Within DFT (LDA), a Li atom occupying a Ti lattice site (6-fold site) in α-Ti$_{3}$C$_{2}$Si (16.7% Li-doped) is found to have a N(E) within ~0.4 eV of E$_{F}$ of 0.336 states/eV per atom.

Pd$_{3}$Te$_{2}$ (R32, No. 155) was studied in DFT-r2SCAN, where its N(E) within ~0.4 eV of E$_{F}$ equals 0.368 states/eV per atom.